Compound	Space group	Case	Method	Remark	Result
TaZr2VSi4	Pmm2	-	PET-OMat-S (machine-learned potential)	-	lowest Γ-point phonon frequency excluding acoustic modes (imaginary reported as negative) -48.95 cm-1
scandium aluminate	R3c	-	DFT-PBEsol	-	lowest Γ-point phonon frequency excluding acoustic modes (imaginary reported as negative) 236.8 cm-1
delta-WN	P-6m2	+1.2% uniaxial strain along [1-100]	DFT-PBE	-	lowest Γ-point phonon frequency excluding acoustic modes (imaginary reported as negative) 444.2 cm-1
cubic antiperovskite lithium oxybromide	-	-	DFT-PBEsol	-	lowest Γ-point phonon frequency excluding acoustic modes (imaginary reported as negative) 164.1 cm-1
Bi4Mn2CdCa	Pmm2	-	MACE-MPA-0 (machine-learned potential)	-	lowest Γ-point phonon frequency excluding acoustic modes (imaginary reported as negative) -30.49 cm-1
delta′-niobium nitride	P6_3/mmc	under biaxial strain of +3% in the (0001) plane, other dimensions fixed	DFT-PBEsol	-	lowest Γ-point phonon frequency excluding acoustic modes (imaginary reported as negative) 141.8 cm-1
GaB2As3	Imm2	-	DFT-r2SCAN	-	lowest Γ-point phonon frequency excluding acoustic modes (imaginary reported as negative) 107.7 cm-1
gallium nitride	Fmm2	-	rev-vdW-DF2	doubtful	lowest Γ-point phonon frequency excluding acoustic modes (imaginary reported as negative) 27.62 cm-1
cubic perovskite barium titanate	-	(001) plane strained biaxially by -2.4%	PET-MAD-S 1.6 (machine-learned potential)	-	lowest Γ-point phonon frequency excluding acoustic modes (imaginary reported as negative) -245.9 cm-1
SnZrBa2O6	P4/mmm	(110) plane strained biaxially by +1.2%	DFT-PBEsol	-	lowest Γ-point phonon frequency excluding acoustic modes (imaginary reported as negative) 73.48 cm-1; ε_∞ (isotropic average) 4.718; zero-frequency electronic refractive index (directional average) 2.172
MoTi4CN4	Imm2	-	SevenNet-0 (machine-learned potential)	-	lowest Γ-point phonon frequency excluding acoustic modes (imaginary reported as negative) 88.58 cm-1
L10 NiCu	-	uniaxially strained by +3% along [100], zero transverse strain	DFT-PBE	-	lowest Γ-point phonon frequency excluding acoustic modes (imaginary reported as negative) 181.0 cm-1
FeBr2	-	sheet, +3% biaxial strain in its plane	DFT-PBEsol	-	lowest Γ-point phonon frequency excluding acoustic modes (imaginary reported as negative) 90.35 cm-1
SrSnO2S	P4/mmm	-	SevenNet-0 (machine-learned potential)	-	lowest Γ-point phonon frequency excluding acoustic modes (imaginary reported as negative) -159.1 cm-1
GeSi2N4	Imma	-	DFT-r2SCAN	-	lowest Γ-point phonon frequency excluding acoustic modes (imaginary reported as negative) 180.5 cm-1
GaIn3Se2S2	P3m1	under biaxial strain of -3% in the (0001) plane, other dimensions fixed	r²SCAN+rVV10	-	lowest Γ-point phonon frequency excluding acoustic modes (imaginary reported as negative) 23.22 cm-1